Computed values

| Crystal | Symmetry | System | Method | Remark | Result |
|---|---|---|---|---|---|
| WRu2Pd | P4/mmm | - | SevenNet-0 (machine-learned potential) | - | frequency of the lowest Γ-point optical mode (negative values denote imaginary frequencies) 70.71 cm^-1 |
| Mg2SeTe | P4/mmm | strained +2.25% in shear between [100] and [001] | DFT (r2SCAN) | - | energy relative to the unstrained structure 1.448 meV atom⁻¹; shear stress component 0.880 GPa |
| AgPd5Al4 | P4/mmm | - | DFT-PBEsol | - | room-temperature resistivity 7.9 uOhm cm |
| NiAs-type NbS | P63/mmc | +1.5% biaxial strain in the (10-10) plane | DFT-PBEsol | - | average DOS within approximately ±0.2 eV of the Fermi level 0.668 states/eV per atom; ⟨vF⟩ 5.133 10⁵ m/s; energy relative to the unstrained structure 6.288 meV atom⁻¹; mean in-plane normal stress in the tension-positive convention 4.520 GPa |
| Cu2SnSiO6 | Pmm2 | +1.5% shear strain between [100] and [010] | DFT-PBEsol | not the ground state; doubtful: it relaxed to a cell whose proportions differ from the given one's by over 8% | calculated band gap 0.00 eV |
| MoW2B6 | R-3m | - | PET-MAD-S 1.6 (machine-learned potential) | - | B0 235 GPa |
| W2Re | Cmmm | - | MACE-MPA-0 (machine-learned potential) | - | B0 352 GPa |
| CaRh2Ge2 | I4/mmm | - | r²SCAN-L | - | average DOS within approximately ±0.2 eV of the Fermi level 0.320 states/eV per atom |